First-principles data

Compound	Symmetry	Case	Theory	Band gap by G0W0 from r2SCAN [eV]	Least direct gap within one spin by G0W0 from r2SCAN [eV]	Splitting of the conduction edge between the spins by G0W0 from r2SCAN [eV]	Splitting of the valence edge between the spins by G0W0 from r2SCAN [eV]
CrGeO₆Sb	P4₂nm, tetragonal	start: r²SCAN	G₀W₀@r²SCAN	3.37	3.37	0.00	0.00